Simulation summary

formula	method	conduction-electron plasma energy [eV]
perovskite CaRhO3	r²SCAN, from the optical spectrum	1.67